Simulation summary

According to DFT (LDA), intermetallic TiRhCuSn (F-43m) has a lowest optical phonon at the zone centre (negative if imaginary) of 109.2 cm⁻¹.